Calculated properties

Rb4SiTe4 in P4_2/nmc, No. 137 by r²SCAN+rVV10 => volume 42.4 Å³ per atom
K2CeYTe4 in P2/m, No. 10 by r²SCAN+rVV10 => volume 36.4 Å³ per atom